DFT results

[r2SCAN] Sn2GeSi (space group I-42d), (101) surface: γ_surf = 0.94 J m⁻²
[r2SCAN] Li3Ca2NbP4 (lithium calcium niobium phosphide) (space group P-3m1): modulus of rigidity (G) = 35 GPa, modulus of elasticity in tension = 86 GPa
[r2SCAN] Si20BC18N (space group Pmm2): magnetic moment per atom = 0.00 Bohr magnetons per atom
[r2SCAN] Zr-Nb-Al compound Zr2NbAl (space group Cmcm): orientationally averaged coefficient of linear thermal expansion αL at 300 K from fully quasiharmonic r²SCAN calculations = 8.4 ×10⁻⁶ K⁻¹, fraction of the positive contribution to thermal expansion canceled by modes with negative Grüneisen parameters at 300 K (r2SCAN) = 0.00 %, mean linear CTE (300–1000 K) mismatch with 8 × 10⁻⁶/K (r2SCAN) = 0.8 ×10⁻⁶ K⁻¹
[HSE06] CsRb4SnP3 (cesium rubidium tin phosphide) (space group P21/c): calculated E_gap = 1.53 eV
[AMSET without the carriers' screening of phonons (r2SCAN's bands fitted to HSE06's, with spin-orbit coupling)] Cs3In13As10 (cesium indium arsenide) (space group R3m), temperature: 600, bands: hse06, carriers: holes, doping: 19: AMSET-calculated hole mobility μh at 600 K = 22 cm²/Vs, hole mobility μh at 600 K along the second-highest-mobility axis (AMSET) = 22 cm²/Vs, relative contribution of polar optical phonons to hole scattering in the pure crystal at 600 K = 94 %, 1/τ_POP (holes, pure crystal, 600 K) = 80.6 per ps, μh (p = 10¹⁹ cm⁻³, 600 K, AMSET) = 17 cm²/Vs, σ (p = 10¹⁹ cm⁻³, 600 K, AMSET) = 28 S/cm
[r2SCAN] MgAl4Te7 (magnesium aluminum telluride) (space group P1), (01-2) surface plane: γ_surf = 0.37 J m⁻²
[r2SCAN+rVV10] AgCu2TaS4 (space group P-42m): formation enthalpy = -0.65 eV per atom
[Boltzmann equation in the hybrid HSE06] ZnGa2GeN4 (space group I-4), temperature: 300: κl,avg (HSE06, T = 300 K) = 88.6 W/m·K, lowest directional lattice thermal conductivity at 300 K from the Boltzmann transport equation with HSE06 = 86.87 W/m·K, κL anisotropy (max/min) at 300 K from the HSE06 phonon BTE = 1.03, phonon ⟨Γ/ω⟩ at 300 K (HSE06, BTE) = 0.32 %, proportion of lattice thermal conductivity due to interband phonon tunnelling at 300 K (Boltzmann transport, HSE06) = 0.13 %
[r2SCAN] Ti3Al7C2 (titanium aluminum carbide) (space group P-3m1), (0001) surface plane: γ_surf = 0.96 J m⁻²
[r2SCAN] Y4C12P3 (space group P-3m1), spin-orbit: if heavy: electrical resistivity of a square nanowire 8 nm wide at 300 K (r2SCAN, with any SOC correction) = 34.3 μΩ cm
[HSE06] Li2BiInS4 (space group P2/c): calculated minimum direct band gap = 1.89 eV